First-principles data

2H-SnS2 [P-3m1], two-dimensional crystal, 2 layers thick | rev-vdW-DF2 | cleavage energy 0.29 J/m2
GeSe [R-3m], sheet, 4 layers | rVV10 | cleavage energy 0.37 J/m2
trigonal niobium selenide (Nb2Se3) [P3m1], two-dimensional crystal, 3 layers thick | rVV10 | cleavage energy 0.51 J/m2
trigonal niobium sulfide (Nb3S4) [P-3m1], two-dimensional crystal, thickness 1 layer | r2SCAN+D3(BJ) | cleavage energy 0.51 J/m2